Calculated properties

Crystal & Symmetry & Method & Remark & Energy relative to the composition-weighted average of MgBe2Se3 and MgBe2S3 in their Cc forms [meV per atom] \\
\hline
Mg2Be4SeS5 & #1 & HSE06 & doubtful: it includes the strain energy of another functional's geometry & 3.582 \\